formula & symmetry & system & method & remark & result & experiment \\
\hline
SiSn & F-43m & (110) surface, 6.4 Å film, hydrogen-capped & LAK & - & electron affinity 2.94 eV & - \\
In-Bi compound In7Bi & No. 187 & - & DFT (PBEsol) & - & formation energy 0.02 eV/atom & - \\
Ru-Ni-Al compound RuNiAl6 & No. 187 & - & DFT (PBE) & - & density of states within about 0.4 eV of the Fermi level 0.300 states/eV per atom & - \\
Ta2MoCN2 & Amm2 & (010) surface, 18.2 Å film & DFT (PBEsol) & - & work function 4.44 eV & - \\
Cd4SeS2Te & No. 6 & - & PET-OMat-S (machine-learned potential) & - & shear modulus (Hill average) 16.10 GPa; Young's modulus (Hill average) 43.16 GPa; highest zone-centre vibration of the computed cell 255.3 cm⁻¹; energy of mixing from Cd4S3Te and Cd4Se3Te in the Pmm2 structure 0.593 meV/atom; Poisson's ratio (Hill average) 0.341; longitudinal speed of sound in a polycrystal 3.619 km/s & - \\
LiMgPdSn-type RuFeCoSi & - & (110) slab, t_film = 6.0 Å & DFT (LDA) & - & surface energy 2.48 J/m2 & - \\
CrB-type CaSi & Cmcm & (001) surface, 9.7 Å film & PET-OMat-S (machine-learned potential) & - & surface energy 0.84 J/m2 & - \\
theta-alumina & - & (100) slab, t_film = 17.4 Å & DFT (PBEsol) & - & calculated band gap 4.21 eV & bulk Al2O3 (θ, C2/m): band gap = 7.4 eV \\
CsI3 & Pnma & (010) surface, 17.0 Å film & DFT (LDA) & doubtful: it includes the strain energy of another functional's geometry & surface energy 0.12 J/m2 & - \\
potassium tantalum oxide (K3TaO8) & No. 121 & - & MACE-MPA-0 (machine-learned potential) & - & volume 16.5 Å³/atom & - \\
lithium platinum antimonide (Li2PtSb) & No. 216 & (110) slab, t_film = 13.5 Å & DFT (PBEsol) & - & work function 4.08 eV & - \\
ordered Hf0.25Zr0.75O2 & No. 121 & Hf_Zr^{×} (site 1 of 2), calculated in a cell of 24 atoms & DFT (PBEsol) & - & calculated widest gap near the Fermi level 4.137 eV; calculated gap between filled and empty levels 4.137 eV & - \\
Fe-Pt-Ni compound Fe6PtNi & No. 123 & - & rev-vdW-DF2 & - & density of states within about 0.4 eV of the Fermi level 1.019 states/eV per atom; spin polarisation near the Fermi level -54.97 %; largest spin moment on one atom 2.752 μB & - \\
Si2Ge5C & No. 156 & v_Ge^{×} (site 2 of 5), 32-site supercell, all Δμ = 0 relative to the elemental phases & PET-MAD-S 1.6 (machine-learned potential) & - & formation energy 2.06 eV & - \\
SnSi2CGe2 & No. 44 & (010) slab, t_film = 7.7 Å & DFT (PBEsol) & - & work function 4.96 eV & - \\
CrCTe & No. 31 & (100) slab, t_film = 8.5 Å & AM05 & - & work function 4.22 eV & - \\